Computed values

| compound | space group | case | method | substitutional energy [eV] |
|---|---|---|---|---|
| W2As3 | C2/m | W-site Zn (8-fold site), 1/12 substitution | DFT (PBEsol) | 1.5 |